Computed values

Calculations on K2TlGaTe4 in I-42m with the study of doping limits (r2SCAN+rVV10, against HSE06's band edges) yield an n-type doping limit below the CBM of -0.53 eV.

Calculations on Cu3MgCdIn3Si4S16 in Pc with the study of doping limits (r2SCAN, against HSE06's band edges) yield an n-type doping limit below the CBM of 1.13 eV.

Calculations on Ba2AgTaO5 in Cmcm with the study of doping limits (r2SCAN, against HSE06's band edges) yield an n-type doping limit below the CBM of 1.49 eV.

With the study of doping limits (r2SCAN, against HSE06's band edges), we obtain for Cu2ZnSiS4 in Pmn21 an n-type doping limit below the CBM of 1.50 eV, a VBM-referenced Fermi energy at the hole-doping limit of 0.14 eV and a higher of the two doping limits, each measured into the gap from its band edge of 1.50 eV.

Calculations on CoPSe in Pbca with the study of doping limits (r2SCAN, against HSE06's band edges) yield an n-type doping limit below the CBM of 0.02 eV and a VBM-referenced Fermi energy at the hole-doping limit of 0.13 eV.

With the study of doping limits (r2SCAN, against HSE06's band edges), we obtain for SrCu2GeSe4 in I-42m an n-type doping limit below the CBM of 1.20 eV.

With the study of doping limits (r2SCAN+rVV10, against HSE06's band edges), we obtain for Rb2NaInAs2 in Ibam an n-type doping limit below the CBM of -0.28 eV.

With the study of doping limits (r2SCAN, against HSE06's band edges), we obtain for hexagonal lithium peroxide in P63/mmc an n-type doping limit below the CBM of 2.24 eV and a VBM-referenced Fermi energy at the hole-doping limit of -0.69 eV.